Calculated properties

PBE+D3(BJ) predicts that Cu2Mg (P6/mmm) (at the lattice parameters of LaCu2) has a calculated band gap of 0.00 eV. Experimentally, unstrained Cu2Mg (Fd-3m) has a band gap of 0 eV (metallic, no gap).

GW (G0W0@PBE) gives antifluorite Li2Te (+1.2% [111] uniaxial strain) a calculated band gap of 3.71 eV.

PBE0 predicts that wurtzite AlN has a calculated band gap of 6.26 eV. Experiment gives AlN (P63mc) a band gap of 6.2 eV (2H, direct).

PBE0 gives zinc-blende BP (F-43m) (-1.2% (001) biaxial strain) a calculated band gap of 2.51 eV. As measured, unstrained BP (F-43m) has a band gap of 2.1 eV (indirect).